(101) surface of α-cristobalite SiO<sub>2</sub> with 4.9 Q³ silanols/nm², band of the antisymmetric C-H stretch of CH2 bonded to two C (mixed with the antisymmetric C-H stretch of CH3 bonded to C; antisymmetric C-H stretch of CH2 bonded to C and Si; one mode per cell) at the reacting site after the step O-H* + Si(nPr)(OMe)3 → O-Si(nPr)(OMe)2* + MeOH, cell area 1.6 nm² by rev-vdW-DF2 (remark: the product may have lower forms) → average bond length for the stretching mode 1.104 Å